With r2SCAN, harmonic, we obtain for Ti3Ga2N (space group P4132, #213) a minimum optical phonon frequency at q = 0 (r2SCAN, imaginary given as negative) of 108 1/cm, an ω_max(Γ) (r2SCAN, no LO-TO splitting) of 541 1/cm, a lowest phonon frequency at cell-doubling wave vectors from r2SCAN (negative values denote imaginary modes) of 90 1/cm, a wavenumber of the largest imaginary mode at the r²SCAN level (written as negative, 0 if absent) of 0 1/cm, a maximum phonon energy ħω_max (r²SCAN) of 543 1/cm and a ⟨ωph⟩ (r2SCAN) of 264 1/cm.